MoSe2 with a WSe2 content of 10% and tantalum doping of 10^20.65 cm⁻³, for a growth temperature of 1100 °C and an anion share of 0.5 | VASP (PBEsol with hybrid band edges) | log₁₀(p/cm⁻³) 20.65 | acceptor binding energy 0.162 eV | log10 of the solubility limit in cm⁻³ 20.78 | supersaturation Δμ -0.0842 eV
Na-doped CuI (10^18 cm⁻³) grown at 250 °C with an anion share of 0.9 | HSE (33% exact exchange) defect energies in mass action | log₁₀(p/cm⁻³) 20.45 | log10 of the solubility limit in cm⁻³ 13.28 | supersaturation Δμ 0.490 eV
Be-doped GaAs (10^19 cm⁻³) grown at 875 °C with an anion share of 0.6 | VASP (PBEsol with hybrid band edges) | log₁₀(p/cm⁻³) 19.00 | log₁₀ of the concentration of compensating charges in cm⁻³ 16.08 | supersaturation Δμ -0.584 eV
Ge, doped with 10^20.42 cm⁻³ Ga, grown at 700 °C | HSE (25% exact exchange in Si, 33% in Ge) defect energies with mass action | log₁₀(p/cm⁻³) 20.42